formula & symmetry & functional & net magnetic moment [μB per atom] \\
\hline
Cu1 Fe2 Y6 & Immm, orthorhombic & r²SCAN & 0.00 \\
Co5 Pt1 & P6̄2m, hexagonal & r²SCAN & 1.59 \\